{"compound": "TeAs2", "space_group": "P-3m1", "system": "neutral Te vacancy (3-fold site), 63-atom cell, Te-rich", "method": "rev-vdW-DF2", "remark": "doubtful: it includes the strain energy of another functional's geometry", "defect formation energy [eV]": 1.50}
{"compound": "Sc7AlN8", "space_group": "Pmmm", "system": "neutral N vacancy (site 4 of 4), 32-atom cell, from the pure elements", "method": "GGA-PBEsol", "defect formation energy [eV]": 3.29}
{"compound": "CdZn3S3Se", "space_group": "P3m1", "system": "neutral Zn-on-Cd antisite (next to 4 S), 48-atom cell, from the pure elements", "method": "DFT-LDA", "remark": "doubtful: it includes the strain energy of another functional's geometry", "defect formation energy [eV]": -0.48}
{"compound": "OsSi", "space_group": "Pm-3m", "system": "neutral Si vacancy, 32-atom cell, Si-rich", "method": "r²SCAN", "remark": "doubtful", "defect formation energy [eV]": 1.43}
{"compound": "Ga8Te3Se5", "space_group": "Cm", "system": "neutral Se vacancy (site 3 of 5), 32-atom cell, from the pure elements", "method": "DFT-LDA", "remark": "doubtful: it includes the strain energy of another functional's geometry", "defect formation energy [eV]": 3.12}
{"compound": "Rb4Zn2PbSn", "space_group": "Amm2", "system": "neutral Sn vacancy, 32-atom cell, from the pure elements", "method": "DFT-LDA", "remark": "doubtful: it includes the strain energy of another functional's geometry", "defect formation energy [eV]": 1.78}
{"compound": "trigonal Zr2Hf2S5Se3", "space_group": "P3m1", "system": "neutral S self-interstitial, 36-atom supercell, referenced to the pure elements", "method": "SevenNet-l3i5+D3(BJ) (machine-learned potential)", "defect formation energy [eV]": 1.02}
{"compound": "BaCuCrTe3", "space_group": "P21/m", "system": "neutral Te vacancy (next to 1 Cr and 3 Cu), 24-atom cell, from the pure elements", "method": "HSE", "remark": "doubtful: it includes the strain energy of another functional's geometry", "defect formation energy [eV]": 2.80}
{"compound": "Sr2Rh4Sn3Bi", "space_group": "P-4m2", "system": "neutral Sn vacancy (5-fold site), 30-atom cell, from the pure elements", "method": "GGA-PBEsol", "defect formation energy [eV]": 3.32}
{"compound": "tetragonal Rh9IrTi2", "space_group": "P4/mmm", "system": "neutral Rh monovacancy (site 4 of 4), 48-atom supercell, referenced to the pure elements", "method": "MACE-MPA-0 (machine-learned potential)", "defect formation energy [eV]": 2.16}
{"compound": "tetragonal Pd5Mn2Mg", "space_group": "I4/mmm", "system": "neutral Mg monovacancy, 32-atom supercell, referenced to the pure elements", "method": "GGA-PBEsol", "defect formation energy [eV]": 3.21}
{"compound": "ZrHf4STe9", "system": "neutral Te monovacancy (site 7 of 9) in a sheet, 30-atom supercell, referenced to the pure elements", "method": "GAM", "remark": "doubtful: it includes the strain energy of another functional's geometry", "defect formation energy [eV]": 1.63}